First-principles data

MgFe2CoC (P4/mmm) by r²SCAN => DOS at EF 0.34 per eV per atom, γ_band 3.95 mJ/(mol K²)
CaSr2 (Cm) by r²SCAN => DOS at EF 0.35 per eV per atom, γ_band 2.49 mJ/(mol K²)
SrCaZn (I4mm) by r²SCAN => DOS at EF 0.62 per eV per atom, γ_band 4.41 mJ/(mol K²)
Zn2Sr3Ba (C2/m) by r²SCAN => DOS at EF 0.69 per eV per atom, γ_band 9.78 mJ/(mol K²)